Ru2Pd4NiPtGe4 (I-42m, tetragonal)
functional: r²SCAN
remark: doubtful: the cell and its end members may not have kept one structure
enthalpy of mixing ΔH_mix from the P-4m2 end members RuPd2NiGe2 and RuPd2PtGe2: 8.414 meV atom⁻¹